Computed values

We ran r2SCAN meta-GGA on Mn2Bi in P4/nmm (remark: not the ground state; doubtful: two programs disagree under PBEsol) and found that its mean distance to the nearest neighbour is 2.904 Å, its lattice constant c is 7.101 Å and its mean distance from the Bi site to its 9 nearest neighbours is 2.948 Å. When Zr2TiZn in P42/mmc (on the lattice of Zr2TiAu) is calculated with r2SCAN meta-GGA, the mean distance to the nearest neighbour is 2.747 Å and the mean distance from the Zn site to its 12 nearest neighbours is 3.009 Å. We ran r2SCAN meta-GGA on Tl2SCl6 in Immm (on the lattice of K2SCl6) and found that its mean distance to the nearest neighbour is 2.578 Å and its mean distance from the Tl site to its 12 nearest neighbours is 3.449 Å. When LaB₂C₂ in I4/mcm (cell parameters taken from YB₂C₂) is calculated with r2SCAN meta-GGA, the mean distance to the nearest neighbour is 1.758 Å and the mean distance from the La site to its 16 nearest neighbours is 2.717 Å.